Computed values

Within RPBE//r²SCAN+rVV10, a neutral S atom on Ge's site in bare Ge(001)-(2×1) surface, biaxial strain −3.0% (A = 1.20 nm² per surface cell) (remark: r2SCAN+rVV10 missed its lab check) is found to have an energy change on moving the atom from the ninth layer to the top layer of -2.66 eV, an E(layer 2) − E(layer 9) of -1.57 eV, a segregation energy to the 3rd atomic layer from the 9th, under a dimer row (negative = energetically favored) of -1.30 eV, a fourth-layer segregation energy between the dimer rows, referenced to the ninth layer, negative if favourable of -0.61 eV and a segregation energy from layer 9 to layer 6, negative if favorable of -0.14 eV.